Simulation summary

r²SCAN run on La3SnVO8 (Cmcm) finished: maximum spin magnetic moment on a single atom = 0.000 Bohr magnetons
PBE+U run on Na3CoB3O7 (P-1) finished: maximum spin magnetic moment on a single atom = 2.700 Bohr magnetons
PBE run on AuAlCr4S8 (F-43m) finished: maximum spin magnetic moment on a single atom = 2.910 Bohr magnetons
r²SCAN run on La2FeAlO6 (P4/mmm) finished: maximum spin magnetic moment on a single atom = 4.129 Bohr magnetons